Calculated properties

Q: What does revPBE+D3(BJ) give for a substitutional Si impurity at the As site (Si_{As}) in ordered InP0.75As0.25 (space group R3m) (site fraction 1/4) (remark: doubtful: the moment doesn't fit the electron count, so bands are partly filled on this k-mesh)?
A: The net spin magnetic moment per cell is 0.557 Bohr magnetons and the largest on-site spin moment is 0.071 Bohr magnetons.

Task: estimate the r²SCAN+D3(BJ) result for a substitutional Bi impurity at the Ge site (Bi_{Ge}) in In2Ge2O7 (space group Fd-3m) (site fraction 1/8) (remark: doubtful: the moment doesn't fit the electron count, so bands are partly filled on this k-mesh).
Answer: net spin magnetic moment per cell 0.889 Bohr magnetons and largest on-site spin moment 0.164 Bohr magnetons